DFT results

the reaction COH* → CO* + H* on Si-terminated TaSi2(10-12) was studied in RPBE//rev-vdW-DF2, where its activation barrier relative to the adsorbed reactant equals 0.60 eV.
Within PBEsol ΔSCF on r2SCAN+rVV10 geometries, an N atom (bonded to 2 C and Ti; accepting an H bond from O; one of 3 alike) of intact adsorbed Ti(NMe2)4 on non-crystalline InGaZnO4 carrying 6.9 OH per nm² of surface (surface coverage 0.86 nm⁻²) (remark: its lab check passed, but had no case like this; one small patch, and a learned potential made the glass; the surface is metastable, as it has a lower form) is found to have a N 1s core-level binding energy (CLBE, from the surface's pre-adsorption vacuum level, aligned to one measured peak) of 402.62 eV.
SiF2 adsorbed on α-cristobalite SiO2(101) with 2.4 OSiMe3 and 2.4 OH per nm² (coverage 0.61 per nm², intact) was studied in HSE06-D3//r2SCAN+rVV10 (remark: not checked against measurements; distant slab atoms move, so it may depend on the cell's size; one of several forms of this termination; at best metastable, as a reacted form is lower in r2SCAN+rVV10), where its adsorption energy, negative when adsorption is favourable equals -0.72 eV.
Y replacing Hf in amorphous HfO2 between ruthenium (0001) electrodes (at interface 1, 2.7 Å away from the last atomic plane of the electrode, bonded to 5×O and 3×Ru, 10.5×10¹³ cm⁻²) was studied in HSE06 (remark: one site in one model; run without spin; a hybrid's energy for a metal is a doubtful reference; not checked against measurements), where its formation energy at the electrode's Fermi level (against hcp Y and hcp Hf) equals -0.29 eV.
Mg on Si's site next to a vacancy of N in beta-Si3N4 (P63/m) (charge -2, spin 1/2, on the N site with 3 Si at a mean 1.73 Å, about Cs symmetry, nucleus: N with 3 Si at 1.72 to 1.78 Å, 1.78 Å from the atom with the most spin, mean of 2 alike) was studied in DD-PBE0 on HSE06 geometries, where its ¹⁴N isotropic hyperfine coupling constant equals 19.0 MHz, its dipolar hyperfine coupling T of ¹⁴N (A∥ = A_iso + 2T) equals 2.08 MHz, its CQ(¹⁴N) equals -2.29 MHz and its net spin within the atom's Voronoi cell equals 0.044 electrons.
Within PBEsol, rutile-structured TiO2 with Ti-site co-substitution of 1 Ca and 2 Ta per 8-f.u. supercell (minimum-energy configuration among those examined, no residual stress, sp. gr. Cm, rutile parent-cell axes (a ≤ b)) (remark: not checked against measurements; undoped rutile TiO2 comes out much too soft; includes local shifts around the defects) is found to have an average polar displacement of Ti along a of 0.079 Å, an average polar shift of Ti in the b direction of 0.079 Å and a site-averaged Ti polar displacement δc of 0.050 Å.
One CO molecule in amorphous SiO2 with one OH group to six Si (modelled as Si36O75H6) (at one cell's lowest site, centred 2.81 Å from the nearest atom of the undisturbed glass, closest contact C to H 2.15 Å) was studied in PBE0-D3(BJ) on r2SCAN+rVV10 geometries (remark: not checked against measurements; the glass is a bond-switching model), where its solution energy (relative to the free gas, negative if bound) equals -0.33 eV.
Within harmonic transition-state theory on rev-vdW-DF2, SiHI2_ad → SiHI_ad + I_ad on TiSi2(021) (C49 phase, Si termination, axes b > c > a) (remark: this method missed its lab check on barriers; the saddle has no imaginary mode on a rigid slab; the surface itself rearranges) is found to have a log10 of the reverse rate constant in s⁻¹ at 300 °C, per site at unit coverages of 7.2.